First-principles data

crystal; symmetry; system; functional; Seebeck coefficient (1e+18 cm⁻³ doping, 600 K) [μV/K]; Seebeck coefficient (1e+19 cm⁻³ doping, 600 K) [μV/K]; Seebeck coefficient (1e+20 cm⁻³ doping, 600 K) [μV/K]; Seebeck coefficient (1e+21 cm⁻³ doping, 600 K) [μV/K]
La3GaO6; Cmc21; n-type carriers; r2SCAN + spin-orbit coupling; -536; -340; -159; -46